Simulation summary

[DFT-PBEsol] MgZr3N (Pm-3m), point defect As_{N}, 1 in 8: ΔE_sub = 4.4 eV
[optPBE-vdW] MgZn5SeTe5 (P1), point defect Bi_{Zn} (site 1 of 5), 1 in 10 (remark: doubtful: it includes the strain energy of another functional's geometry): ΔE_sub = 2.0 eV
[DFT-r2SCAN] hP12-WB2, point defect Sn_{W}, 1 in 16: ΔE_sub = 5.6 eV
[AM05] Ba3Pd4Zn4 (I-42m), point defect In_{Zn}, 1 in 12 (remark: doubtful: it includes the strain energy of another functional's geometry): ΔE_sub = -0.4 eV